Computed values

PBEsol gives a film, in (110) orientation, of AgAu2Zn (about 10 Å thick, with Cu for the outermost Ag) an average nearest-neighbor distance ⟨dNN⟩ of 2.653 angstrom, a thickness d from the bottommost to the topmost atom of 8.769 angstrom and a dNN between a substituted site and the rest of the film of 2.634 angstrom.

HSE06 predicts that the (100) surface plane of PtSSn (Pca2_1, #29) (12.2 Å film) has an average nearest-neighbor distance ⟨dNN⟩ of 2.426 angstrom, a geometric slab thickness excluding atomic radii of 10.65 angstrom and a shortest interatomic distance of 2.338 angstrom.

r²SCAN gives the (11-20) surface of LaGa2Si2 (P-3m1) (12.8 Å film) an average nearest-neighbor distance ⟨dNN⟩ of 2.607 angstrom, a geometric slab thickness excluding atomic radii of 10.88 angstrom and a shortest interatomic distance of 2.449 angstrom.

r²SCAN predicts that the (11-20) surface plane of ScSe (scandium monoselenide) (P-6m2, #187) (12.6 Å film) has an average nearest-neighbor distance ⟨dNN⟩ of 2.691 angstrom, a geometric slab thickness excluding atomic radii of 11.32 angstrom and a shortest interatomic distance of 2.620 angstrom.

r²SCAN gives the (100) surface of LaRu2Si2N (I4/mmm) (8.1 Å film) an average nearest-neighbor distance ⟨dNN⟩ of 2.083 angstrom, a geometric slab thickness excluding atomic radii of 6.202 angstrom and a shortest interatomic distance of 1.750 angstrom.

r²SCAN predicts that the (110) surface of AgAuPdSn (F-43m) (13.8 Å film) has an average nearest-neighbor distance ⟨dNN⟩ of 2.794 angstrom, a geometric slab thickness excluding atomic radii of 12.27 angstrom and a shortest interatomic distance of 2.738 angstrom.

r²SCAN predicts that the (100) surface plane of CaGaGeRh2 (P4/nmm, #129) (6.2 Å film) has an average nearest-neighbor distance ⟨dNN⟩ of 2.553 angstrom, a geometric slab thickness excluding atomic radii of 4.342 angstrom and a shortest interatomic distance of 2.391 angstrom.

r²SCAN gives the (110) surface plane of AlOs (Pm-3m, #221) (6.4 Å film) an average nearest-neighbor distance ⟨dNN⟩ of 2.571 angstrom, a geometric slab thickness excluding atomic radii of 4.304 angstrom and a shortest interatomic distance of 2.545 angstrom.